At the HISS level, N on Si's site with added H near the interface of HfO2/SiO2 on Si0.75Ge0.25(001) strained to Si (2.7 Å into the Si0.75Ge0.25 from interface 1, its upper (001) face against SiO2) (remark: one site in one model; not checked against measurements) shows a passivation reaction energy (negative if exothermic) exchanging atoms with H2 molecules (Fermi level at mid-gap of Si0.75Ge0.25) of -0.90 eV.
According to optB88-vdW//r²SCAN+rVV10, the reaction N-[C4H8O]* + Hf(MeCp)2Me(OMe) → N-Hf(MeCp)2(OMe)* + [C4H8O]Me* (Hf(MeCp)2Me(OMe) = methoxo(methyl)bis(methylcyclopentadienyl)hafnium) at a full inhibitor layer of butanal (bound by butanal → C4H8O*; 0.9 per nm²) on amorphous Si3N4 with 4.3 NH2 and 4.3 NH per nm² (1.16 nm² cell) (remark: not checked against measurements; a structure isn't fully relaxed; from a constrained structure, not a true saddle; its edge-sharing tetrahedra may be unusually reactive; one patch of a glass that a learned potential made; the slab has a lower form) has a transition-state energy (relative to the separated reactants) of 3.09 eV and an activation barrier (from the adsorbed state) of 4.49 eV.
At the ωB97X-D3(BJ) level, the transition state of the gas-phase oxidative addition CoCp(CO) + CH4 → CoH(CH3)Cp(CO) (on the singlet potential energy surface) shows a C-H distance (breaking bond) of 1.56 Å, a C-H Mayer bond order (breaking bond) of 0.28, a Co-C distance (forming bond) of 2.01 Å, a Co-C Mayer bond order (forming bond) of 0.74, a Co-H distance (forming bond) of 1.44 Å and a Co-H Mayer bond order (forming bond) of 0.65.
At the rev-vdW-DF2//r²SCAN+rVV10 level, the removal of one surface atom as Ni(g) on Ni(111) slab, initially bare, with S surface coverage of 4.8 atoms per square nanometre (periodic surface cell, 0.62 nm² in area) (remark: not checked against measurements; an upper bound; its electronic state is in doubt) shows a removal energy (at the easiest site found, with any ligands taken from the surface) of 5.88 eV.
At the LAK level, N on O's site in a stack of orthorhombic Hf0.5Zr0.5O2 between W(001) electrodes with 6.0 more O per nm² (1.3 Å from the outermost atomic plane of the electrode at interface 2, coordinated by 1 Hf and 2 W, 7.5×10¹³ cm⁻²) (remark: one site in one model; not checked against measurements) shows a formation energy at the electrode's Fermi level (against N2 molecules and O2 molecules) of 2.95 eV.
According to ωB97M-V/C-PCM//B3LYP-D4, the aqueous cleavage of the Sn-O bond of Sn(CH3)(OH)2-OSn(OH)2CH3 (a cluster model of a tin-oxo resist) by F⁻ (extra explicit waters: 3, etchant: 1 M, path: new group binds to the metal first) (remark: this method missed its lab check; includes the metal's uptake of water; the metal may hold too few waters; forms with a further bridge, which can be much lower, were left out) has a Gibbs energy of the reactant complex relative to the separated reactants (25 °C) of 8.8 kJ/mol, a Gibbs energy of the intermediate relative to the separated reactants (with the bond whole and a new group other than water on the metal, 25 °C) of -54.2 kJ/mol, a Gibbs energy of the second transition state relative to the separated reactants (Sn-O breaks, 25 °C) of -12.0 kJ/mol and a Gibbs energy of the product complex relative to the separated reactants (25 °C) of -14.9 kJ/mol.
At the ωB97M-V/SMD//B3LYP-D4 with no outer waters level, the aqueous conversion of [Cd(OH)(H2O)5]⁺ (octahedral, singlet) to [Cd(OH)(H2O)4]⁺ (trigonal bipyramidal, singlet) (balanced by liquid water) (remark: not checked against measurements) shows a standard Gibbs energy change at 25 °C of 0.4 kJ/mol.
At the HSE06 ΔSCF level, an O atom (bonded to 3 Al at 1.77 to 2.12 Å; 2.8 Å from the defect's centre; 2.7 Å into the amorphous Al2O3 from the interface) at an O vacancy (charge 0; 3.3 Å into the amorphous Al2O3 from the interface) in a stack of Al2O3/In0.5Ga0.5As(001) stack (cation-terminated substrate) (remark: atoms' shifts narrowly missed their lab check; one small model of the interface; the alloy is an ordered stand-in) shows a core-level O 1s binding-energy shift (relative to the same atom without the defect) of 0.48 eV.
At the ωB97M-V//ωB97X-D3(BJ) level, the gas-phase dissociation Nb(NtBu)Cl⁺ → NbCl⁺ + NtBu (remark: not checked against measurements) shows a dissociation energy at 0 K of 5.65 eV.
According to GGA-PBEsol, F at the coincidence heterointerface of Ir(111) on Si-terminated 3C-SiC(111) (one solute per 0.77 nm² of interface, lattice-matched at 4:3 surface cells with a 30° twist, mismatch strain of 1.9% and 1.9% taken up by SiC) (remark: the same calculation in r2SCAN missed its lab check; an idealized interface, with no sites tried inside the SiC; the conductor would break within itself first) has a Rice-Wang change in the work of separation per solute atom (negative if embrittling) (solute on the Ir fracture surface) of -2.11 eV.
According to PW6B95-D3(BJ)//ωB97X-D3(BJ), the reactant-side complex in the vapor-phase MoOF4 + Si(NH2)4 reaction producing Mo(OSi(NH2)3)(NH2)F4 (singlet; second reactant: a molecular model of an amino group; surface modeled: silicon nitride) (remark: not checked against measurements) has an enthalpy at 298 K relative to the separated reactants of -69.1 kJ/mol.
According to RPBE//rev-vdW-DF2, adsorbed (CH3)3CNH on N/Ti-terminated TiN(100) (remark: the same calculation in rev-vdW-DF2 missed its lab check) has a formation energy (against CH4(g), NH3(g) and H2(g)) of 3.57 eV.
At the r²SCAN level, a Zn atom (bonded to 4 O; 3.86 Å from the defect) at an O vacancy holding one H (charge -1; as H on metal; the missing O was bonded to 3 In and 1 Ga; nearest metals Ga at 1.6 Å, In at 2.2 Å, In at 2.4 Å, In at 2.5 Å and Ga at 3.4 Å) in amorphous 2:1:2 indium-gallium-zinc oxide (remark: such values missed their lab check; a learned potential made the glass; the structure isn't a minimum in HSE06; it may ionize in a larger cell; metals trap two of the electrons, and in HSE06 such forms are almost never as stable as charge +1) shows a quadrupole coupling C_Q of ⁶⁷Zn of -31.7 MHz and a field-gradient asymmetry η of 0.61.
At the rev-vdW-DF2//r²SCAN+rVV10 level, the etch step *Co + *I → CoI(g) (the Co is an adatom, and takes I from the terrace) on (0001) surface of cobalt carrying 1.2 I per nm² on the terrace (periodic surface cell, 0.84 nm² in area) (remark: not checked against measurements; the open-shell product is less sure) shows a reaction energy (to the separated products) of 4.22 eV and a desorption energy of the gaseous product of 4.06 eV.
According to r²SCAN on r²SCAN+rVV10 geometries, an F atom (in F5W; bonded to W, and to Mo of the surface; one of 4 alike) of the adsorbed product of the step WF6 → WF5* + F* on Mo(110) (clean surface) (θ = 0.89 nm⁻²) (remark: the product may have lower forms) has a Bader charge of F (ground state) of -0.69 e, a Bader charge of F (with the core hole, counting its charge) of -0.04 e and an adsorbate's gain of Bader electrons with the core hole (which overstates the charge transfer) of 0.68.
According to r²SCAN, an H atom (neighbours Ga at 1.75 Å (which has 4 O), Ga at 2.03 Å (3 O), Ga at 2.19 Å (3 O); nearest O at 2.33 and 2.64 Å) at an O vacancy holding one H (charge 0; as H on metal; the missing O was bonded to 3 Ga; nearest metals Ga at 1.3 Å, Ga at 1.7 Å, Ga at 2.8 Å, Ga at 3.3 Å and Ga at 3.5 Å) in amorphous gallium-zinc oxide (5:1 Ga:Zn) (remark: not checked against measurements; a learned potential made the glass; this form is never the stable one in HSE06) has an isotropic ¹H hyperfine coupling of 174 MHz, a principal ¹H hyperfine value (smallest in size) of 163 MHz, a principal ¹H hyperfine value (middle in size) of 164 MHz and a principal ¹H hyperfine value (largest in size) of 196 MHz.
At the HSE06 ΔSCF on r²SCAN+rVV10 geometries level, an F atom (bonded to Si; F-Si 1.63 Å) of intact adsorbed SiF4 on amorphous Al2O3 with 7.2 OH per nm² (coverage 0.90 per nm²) (remark: its lab check passed, but had no case like this; one small patch, and a learned potential made the glass; the surface is metastable, as it has a lower form; a bond of the surface opens) shows a core-level F 1s binding energy (from the vacuum level of the adsorbate-free surface, calibrated to one measured line) of 691.20 eV.
According to r²SCAN, H_i defect in amorphous In-Zn oxide, cation ratio In:Zn = 1:5 (q = 0, d(H–Zn) = 1.64 Å, 1.78 Å, d_min(H···O) = 2.18 Å) (remark: a learned potential made the glass) has a Bader charge of H of -0.21 e.
According to RPBE//rev-vdW-DF2, an adlayer of atomic H on Si-terminated PtSi(011) (axes b < a < c) (slab area 1.58 × 10⁻¹⁴ cm² per cell) (remark: not checked against measurements) has a mean formation energy per adsorbate (0.6 per nm², against H2(g)) of -0.59 eV, a mean formation energy per adsorbate (2.5 per nm², against H2(g)) of -0.60 eV, a mean formation energy per adsorbate (5.1 per nm², against H2(g)) of -0.59 eV, a mean formation energy per adsorbate (7.6 per nm², against H2(g)) of -0.33 eV, a mean formation energy per adsorbate (10.1 per nm², against H2(g)) of -0.20 eV and a mean formation energy per adsorbate (12.7 per nm², against H2(g)) of -0.06 eV.
According to r²SCAN+rVV10, lone cesium atom on a free-standing one-layer 1H-MoS2 membrane with one vacant S column (two S atoms missing) (adsorption geometry, 79-atom sheet under periodic boundary conditions) has a highest filled level relative to the vacuum (on the atom's side) of -4.37 eV and a lowest empty level relative to the vacuum (on the atom's side) of -3.77 eV.
At the rev-vdW-DF2 level, Al(EtCp)Cl2 adsorbed on Al/Co-terminated CoAl(110) (remark: this method missed its lab check on binding energies) shows a harmonic free energy of adsorption at 10 Pa (200 °C) of -1.78 eV, a harmonic free energy of adsorption at 10 Pa (300 °C) of -1.47 eV and a harmonic free energy of adsorption at 10 Pa (400 °C) of -1.16 eV.
At the r²SCAN+rVV10 on r²SCAN geometries level, decohesion at a (111) layer of germanium atoms substituting for silver in silver (space group Fm-3m) (Ge coverage 3.42 atoms nm⁻² or 1 per 4 primitive 1×1 cells, no net cell charge, cleavage through a 2.37 Å interlayer gap) (remark: the same calculation in r2SCAN missed its lab check) shows a change in the relaxed work of separation per Ge atom (its segregation energy from the crystal to the new surface, negative if it embrittles) of -0.39 eV and a relative change in the relaxed work of separation (from the pure crystal's) of -8.9 %.
According to r²SCAN+rVV10, unsupported defect-free monolayer hexagonal BN carrying a single phosphorus atom (saddle-point configuration for penetration) (remark: bonds of the sheet break open; the guest pulls one of the sheet's atoms from its place) has a harmonic wavenumber of the guest with the sheet held still (highest mode) of 666 cm-1, a harmonic wavenumber of the guest with the sheet held still (2nd highest mode) of 646 cm-1 and a harmonic wavenumber of the guest with the sheet held still (3rd highest mode) of 305 cm-1.
According to r²SCAN+rVV10, one CO molecule in non-crystalline SiO2 of normal mass density from a bond-switching simulation (at the TS, bottleneck of one cell, ring = 8 Si + 8 O, d(bottleneck center–nearest atom) = 2.01 Å in the unperturbed host, guest–host d_min = 2.48 Å for C···O) (remark: the glass is a bond-switching model) has a harmonic wavenumber of the guest with the glass held still (highest mode) of 2150 cm-1, a harmonic wavenumber of the guest with the glass held still (2nd highest mode) of 320 cm-1, a harmonic wavenumber of the guest with the glass held still (3rd highest mode) of 290 cm-1, a harmonic wavenumber of the guest with the glass held still (4th highest mode) of 140 cm-1 and a harmonic wavenumber of the guest with the glass held still (5th highest mode) of 120 cm-1.